First-principles data

Calculations on amorphous Ge42Se29Te29 with r2SCAN+rVV10 (remark: a learned potential made the glass; its conductivities tend to be high) yield a Cahill-Pohl minimum thermal conductivity at 300 K of 0.29 W/(m K), a Cahill-Pohl minimum thermal conductivity at high temperature of 0.30 W/(m K), a longitudinal speed of sound of 2.46 km/s and a transverse speed of sound of 1.35 km/s.
With r2SCAN+rVV10, we obtain for melt-quenched amorphous silicon aluminum oxynitride (Al/(Si+Al) = 0.13, N/(N+O) = 0.87) (remark: a learned potential made the glass) a harmonic heat capacity (100 K) of 0.163 J/(g K), a harmonic heat capacity (150 K) of 0.315 J/(g K), a harmonic heat capacity (200 K) of 0.458 J/(g K), a harmonic heat capacity (250 K) of 0.585 J/(g K), a harmonic heat capacity (300 K) of 0.693 J/(g K) and a harmonic heat capacity (400 K) of 0.854 J/(g K).
With r2SCAN+rVV10, we obtain for melt-quenched amorphous Sn₀.₇₈Ge₀.₂₂Ox (remark: a learned potential made the glass) a Cahill-Pohl minimum thermal conductivity at 300 K of 0.93 W/(m K), a Cahill-Pohl minimum thermal conductivity at high temperature of 1.0 W/(m K), a longitudinal speed of sound of 4.91 km/s and a transverse speed of sound of 2.57 km/s.
Calculations on melt-quenched amorphous silicon yttrium oxynitride (Y/(Si+Y) = 0.06, N/(N+O) = 0.35) with DFT-r2SCAN (remark: a learned potential made the glass) yield a formation energy of -2.199 eV/atom.